Within r²SCAN, HfVCAs [P6_3mc, no. 186] is found to have a states at the Fermi level of 0.18 per eV per atom. Within r²SCAN, La3NiIn11 [P4/mmm, no. 123] is found to have an absorption of a small sphere in water (400 to 700 nm) of 15 μm²/μm³ and an absorption of a small sphere in water (700 to 1350 nm) of 3.7 μm²/μm³.